Task: estimate the r²SCAN+rVV10 result for the reaction C9H13O3Si* + H2O → SiPh(OMe)3 + OH* at a full inhibitor layer of trimethoxy(phenyl)silane (bound by SiPh(OMe)3 → SiC9H13O3* + ½ H2; 1.3 per nm²) on clean W(110) surface (cell footprint 1.48 nm²) (remark: this method missed its lab check on layers' densities and losses; a higher saddle may lie on the way; crowded by its periodic images; includes a rearrangement of the surface; some of the layer's molecules broke further as it was packed).
Answer: ΔE‡ (from the adsorbed state) 0.87 eV

Q: What does transition-state theory on r²SCAN+rVV10 give for tricarbonyl(trimethylenemethane)ruthenium adsorbed on a full inhibitor layer of aniline (bound by aniline → C6H6N* + H*; 2.7 per nm²), less one molecule per cell, on bare amorphous Al2O3 surface (cell footprint 1.11 nm²) (remark: not checked against measurements; one patch of a glass that a learned potential made; with estimated vibrations)?
A: The Arrhenius E_des for intact molecular desorption at 250 °C is 0.87 eV, the log10 of the pre-exponential for desorption of the adsorbed molecule without reaction, in s⁻¹, at 250 °C is 17.6, the log10(k_des/s⁻¹) for molecular desorption at 150 °C is 7.2, the log10(k_des/s⁻¹) for molecular desorption at 250 °C is 9.2 and the log10(k_des/s⁻¹) for molecular desorption at 350 °C is 10.5.

Task: estimate the optB88-vdW//r²SCAN+rVV10 result for Mo(CO)6 adsorbed on a full inhibitor layer of benzaldehyde (bound by benzaldehyde → benzaldehyde*; 2.2 per nm²) on pristine (100) surface of TiN (cell footprint 1.78 nm²) (remark: not checked against measurements; its electronic state is in doubt).
Answer: ΔE_ads for the molecularly adsorbed state (negative = stable) -0.86 eV

Q: What does r²SCAN+rVV10 give for the reaction O-H* + Hf(NMe2)4 → O-Hf(NMe2)3* + HNMe2 (Hf(NMe2)4 = tetrakis(dimethylamido)hafnium) on amine-functionalized monoclinic HfO2(001) bearing 3.8 bridging NH2 and 3.8 bridging OH groups per square nanometer (cell footprint 1.06 nm²) (remark: crowded by its periodic images; the slab has a lower form)?
A: The partial charge of the reacting H atom at the transition state from Bader analysis is 0.56 e, the partial charge of the reacting Hf atom at the transition state from Bader analysis is 2.50 e and the partial charge of the reacting N atom at the transition state from Bader analysis is -1.22 e.

Task: estimate the optB88-vdW//r²SCAN+rVV10 result for the reaction Ge-H* + Hf(NMe2)4 → Ge-NMe2* + HfH(NMe2)3 (Hf(NMe2)4 = tetrakis(dimethylamido)hafnium) on Ge(100)-2×1:H, with a single H on every dimer atom (cell footprint 1.28 nm²) (remark: r2SCAN+rVV10 missed its lab check on barriers; a lower path may exist).
Answer: ΔE‡ (from the adsorbed state) 1.00 eV and apparent barrier (transition state vs. separated reactants) 0.15 eV

Q: What does transition-state theory on r²SCAN+rVV10 give for HfCl4 adsorbed on a full inhibitor layer of CF3C2H4SH (bound by CF3C2H4SH → C3H4SF3* + ½ H2; 6.1 per nm²), less one molecule per cell, on clean Cu(111) surface (cell footprint 1.48 nm²) (remark: not checked against measurements; the reference layer relaxed to a lower form; with estimated vibrations)?
A: The log10(k_des/s⁻¹) for molecular desorption at 150 °C is 12.5.

Task: estimate the transition-state theory on r²SCAN+rVV10 result for the reaction Ru(EtCp)* + H2 → RuH* + EtCpH on amorphous Ta2O5 surface with an OH density of 4.7 nm⁻² and chemisorbed O-Ru(EtCp)* formed when Ru(EtCp)(dmpd) reacts at O-H* and releases Hdmpd (cell footprint 1.27 nm², gas pressure set to 10 Pa) (remark: not checked against measurements; a bond of the adsorbed molecule is much longer than in the gas; a structure isn't fully relaxed; from a constrained structure, not a true saddle; one patch of a glass that a learned potential made; the precursor's own reaction is doubtful; the slab has a lower form; with estimated vibrations).
Answer: common logarithm of the net per-site reaction rate in s⁻¹ at 150 °C, competition from other reactions ignored -40.5, common logarithm of the net per-site reaction rate in s⁻¹ at 250 °C, competition from other reactions ignored -31.3, common logarithm of the net per-site reaction rate in s⁻¹ at 350 °C, competition from other reactions ignored -25.1 and common logarithm of the net per-site reaction rate in s⁻¹ at 450 °C, competition from other reactions ignored -20.6

Task: estimate the transition-state theory on r²SCAN+rVV10 result for the reaction Ru(tmm)(CO)3 → Ru(tmm)(CO)2* + CO* (Ru(tmm)(CO)3 = tricarbonyl(trimethylenemethane)ruthenium) at a full inhibitor layer of aniline (bound by aniline → C6H6N* + ½ H2; 2.6 per nm²) on bare Mo(110) (1.54 nm² cell, gas at 10 Pa) (remark: not checked against measurements; from a constrained structure, not a true saddle; the inhibitors move aside, over an unknown barrier; the top may be a constrained point on the way into the layer; with estimated vibrations).
Answer: log10[k(250 °C)/s⁻¹] for the adsorbed precursor state reacting 2.0

Task: estimate the transition-state theory on rev-vdW-DF2//r²SCAN+rVV10 result for the reaction O-[C3H9Si]* + NiCp2 → O-Ni(C5H5)* + [C3H9Si]C5H5 (NiCp2 = bis(cyclopentadienyl)nickel) at a full inhibitor layer of (dimethylamino)trimethylsilane (bound by SiMe3(NMe2) + H* → SiC3H9* + C2H7N; 2.8 per nm²) on amorphous SiO2 surface bearing 4.1 OH groups per nm² (cell footprint 1.45 nm², gas pressure set to 10 Pa) (remark: not checked against measurements; one patch of a glass that a learned potential made; the slab has a lower form; with estimated vibrations).
Answer: log10[k(250 °C)/s⁻¹] for the adsorbed precursor state reacting -19.4

Task: estimate the r²SCAN+rVV10 result for the reaction Ru(dmbd)(CO)2* + H2 → Ru(dmbd)(CO)2(H2) (which leaves the surface) on hydroxylated monoclinic ZrO2(-111), with 4.5 bridging OH per nm², carrying the product of Ru(dmbd)(CO)3 → Ru(dmbd)(CO)2* + CO (cell footprint 1.33 nm²) (remark: not checked against measurements).
Answer: ΔE‡ (from the adsorbed state) 0.81 eV, apparent barrier (transition state vs. separated reactants) 0.61 eV, E(adsorbed products) − E(separated reactants) 0.14 eV, ΔE_rxn (separated reactants → separated products) 0.83 eV and energy of desorption of the volatile product 0.69 eV

Q: What does transition-state theory on rev-vdW-DF2//r²SCAN+rVV10 give for tricarbonyl(trimethylenemethane)ruthenium adsorbed on a full inhibitor layer of (dimethylamino)trimethylsilane (bound by SiMe3(NMe2) + H* → SiC3H9* + C2H7N; 2.3 per nm²) on hydroxylated rutile SnO2(110) surface, terminal OH density 4.7 nm⁻² and bridging OH density 4.7 nm⁻² (cell footprint 1.29 nm², gas pressure set to 10 Pa) (remark: not checked against measurements; sensitive to the slab's thickness; with estimated vibrations)?
A: The log10(θ) at adsorption-desorption equilibrium for the intact molecule, 250 °C, reactions ignored is -11.2.

Q: What does rev-vdW-DF2//r²SCAN+rVV10 give for the reaction [C4H9S]* + Ru(tmm)(CO)3 → [C4H9S]Ru(tmm)(CO)2* + CO (Ru(tmm)(CO)3 = tricarbonyl(trimethylenemethane)ruthenium) at a full inhibitor layer of butanethiol (bound by BuSH + OH* → C4H9S* + H2O; 5.7 per nm²) on model of the native oxide film on cobalt, wurtzite CoO(0001) with bridging OH at a surface density of 5.7 nm⁻² (cell footprint 1.40 nm²) (remark: not checked against measurements; from a constrained structure, not a true saddle; this method nearly closes the oxide's gap)?
A: The apparent barrier (transition state vs. separated reactants) is 6.42 eV and the ΔE‡ (from the adsorbed state) is 6.74 eV.